crystal	method	remark	result
Nb(110) (Im$\bar{3}$m)/B$_{4}$C(010) (Cm)	r²SCAN+rVV10	this method failed a lab check: work of separation	ideal work of separation 4.88 J m-2
TaC(100) (Fm$\bar{3}$m)/Cs$_{2}$TeBr$_{6}$(100) (Fm$\bar{3}$m)	r²SCAN+rVV10	this method failed a lab check: work of separation	ideal work of separation 0.27 J m-2
TaAs$_{2}$(20$\bar{1}$) (C2/m)/W(110) (Im$\bar{3}$m)	r²SCAN+rVV10	-	ideal work of separation 3.62 J m-2; minimum interfacial distance 2.45 Å; contact potential difference 0.20 eV
Sc$_{2}$Se$_{3}$(001) (Fddd)/Ga$_{2}$AsP(100) (P$\bar{4}$m2) [zincblende (110)]	r²SCAN+rVV10	-	ideal work of separation 1.14 J m-2; minimum interfacial distance 2.48 Å; interfacial dipole -0.41 eV